Simulation summary

## V2GaC MAX phase
TASK results
remark: not checked against measurements
Sharvin conductance per unit area through the (0001) plane: 0.447 ×10¹⁵ S/m²
Sharvin conductance per unit area through the (10-10) plane: 0.700 ×10¹⁵ S/m²
Sharvin conductance per unit area through the (11-20) plane: 0.697 ×10¹⁵ S/m²
Sharvin conductance per unit area through the (10-11) plane: 0.698 ×10¹⁵ S/m²
average Sharvin conductance per unit area over all plane orientations: 0.638 ×10¹⁵ S/m²

## anti-rutile dititanium nitride
RPBE results
remark: not checked against measurements
Sharvin conductance per unit area through the (001) plane: 0.794 ×10¹⁵ S/m²
Sharvin conductance per unit area through the (100) plane: 0.430 ×10¹⁵ S/m²
Sharvin conductance per unit area through the (110) plane: 0.427 ×10¹⁵ S/m²
Sharvin conductance per unit area through the (101) plane: 0.720 ×10¹⁵ S/m²
Sharvin conductance per unit area through the (111) plane: 0.674 ×10¹⁵ S/m²
average Sharvin conductance per unit area over all plane orientations: 0.573 ×10¹⁵ S/m²